Computed values

PBEsol predicts that PbBr2(100) (space group P4_2/mnm, #136) (14.1 Å film) has an ionization potential (IP) of 6.53 eV.

HSE06 predicts that the (110) surface of C (space group Fd-3m) (11.4 Å film, hydrogen-capped) has an ionization potential (IP) of 3.68 eV.

LDA gives Si2CN4(100) (space group Aea2, #41) (13.8 Å film) an ionization potential (IP) of 6.89 eV.

PBEsol gives ordered Ga0.5Al0.5N(11-20) (space group P3m1, #156) (6.3 Å film) an ionization potential (IP) of 5.91 eV.

PBE gives ordered GaP0.6As0.4(100) (space group I-4m2, #119) (5.9 Å film) an ionization potential (IP) of 5.17 eV.

PBE+D3(BJ) predicts that a sheet of IrBr3 (space group C2/m) (1 layer) has an ionization potential (IP) of 5.70 eV.

HSE06@PBE gives the (010) surface of SnGeO4 (space group Cmmm) (13.1 Å film) an ionization potential (IP) of 8.80 eV.

PBEsol gives NaC(110) (space group I4_1/acd, #142) (4.7 Å film) an ionization potential (IP) of 4.65 eV.

PBE gives wurtzite ZnS(10-10) (space group P6_3mc, #186) (9.8 Å film) an ionization potential (IP) of 5.99 eV. In experiments on ZnS (phase not stated), the ionisation energy is 7.5 eV (photothreshold).

HSE06@PBE predicts that a two-dimensional structure of SnSSe has an ionization potential (IP) of 6.68 eV.

PBEsol predicts that GaAl2P3(11-20) (space group P3m1, #156) (5.8 Å film) has an ionization potential (IP) of 5.59 eV.

PBEsol predicts that Ga2Al2N3As(010) (space group Cm, #8) (8.4 Å film) has an ionization potential (IP) of 4.89 eV.

PBE gives ordered GaP0.25As0.5Sb0.25(010) (space group Cm, #8) (10.3 Å film) an ionization potential (IP) of 4.87 eV.

revTPSS predicts that the (010) surface of tsumgallite (HGaO2) (6.0 Å film) has an ionization potential (IP) of 7.38 eV.

PBEsol predicts that the (11-20) surface of InAlO3 (space group R3c) (10.3 Å film) has an ionization potential (IP) of 6.67 eV.

revPBE gives TiWO5(100) (space group Pmn2_1, #31) (5.7 Å film) an ionization potential (IP) of 6.82 eV.

LDA gives TiSnS4(110) (space group Imma, #74) (5.0 Å film) an ionization potential (IP) of 6.06 eV.

r2SCAN+D3(BJ)-ATM gives a two-dimensional structure of ordered BiSbSe1.5Te1.5 (space group Cm, #8) (1 layer) (remark: doubtful) an ionization potential (IP) of 5.82 eV.

PBEsol predicts that α-cristobalite SiO2(001) (5.3 Å film) has an ionization potential (IP) of 7.79 eV. Experiment gives SiO2 (amorphous) an ionisation energy of 9.4 eV.

PBE gives chalcopyrite MgGeP2(110) (8.2 Å film) an ionization potential (IP) of 5.40 eV.

HSE06@PBE predicts that a two-dimensional structure of ordered In0.75Ga0.25Te (space group Pm, #6) (2 layers) (remark: doubtful) has an ionization potential (IP) of 5.35 eV.

SCAN predicts that the (001) surface of rock-salt PbTe (space group Fm-3m) (16.1 Å film) has an ionization potential (IP) of 4.62 eV. In the lab, PbTe (Fm-3m) shows an ionisation energy of 5 eV (photoemission threshold).

SCAN predicts that ordered AlP0.75As0.25(010) (space group Cm, #8) (9.8 Å film) has an ionization potential (IP) of 5.89 eV.

HSE06@PBE predicts that Ge2N2O(010) (space group Cmc2_1, #36) (8.8 Å film) has an ionization potential (IP) of 7.47 eV.

PBEsol+D3(BJ) predicts that a two-dimensional structure of CuI-V (2 layers) has an ionization potential (IP) of 4.67 eV. In the lab, CuI (F-43m) shows an ionisation energy of 5.2 eV.

PBEsol gives the (110) surface of SnPtTe4 (space group Imma) (11.4 Å film) an ionization potential (IP) of 4.86 eV.

PBEsol predicts that the (100) surface of LiMnPO4 (space group I-4) (12.1 Å film) has an ionization potential (IP) of 5.50 eV.

PBEsol gives wurtzite ZnTe(10-10) (space group P6_3mc, #186) (3.7 Å film) an ionization potential (IP) of 5.38 eV. In the lab, ZnTe (cubic) shows an ionisation energy of 5.76 eV (298 K, photoelectric threshold).

PBE predicts that ordered Sn0.5Si0.5C(10-10) (space group P6_3mc, #186) (11.6 Å film) has an ionization potential (IP) of 4.96 eV.

WC gives cubic CdF2(111) (6.2 Å film) an ionization potential (IP) of 8.22 eV. In experiments on CdF2 (Fm-3m), the ionisation energy is 11.7 eV (photoemission threshold, UPS).

PBEsol gives the (100) surface of Ge5Si (space group Imm2) (4.0 Å film, hydrogen-capped) an ionization potential (IP) of 4.91 eV.

HSEsol predicts that the (001) surface of rock-salt SnTe (space group Fm-3m) (16.0 Å film) has an ionization potential (IP) of 4.50 eV.